Within optB88-vdW, CaMgBiF in P4/nmm is found to have a calculated lowest direct band-gap energy E_dir of 1.083 eV.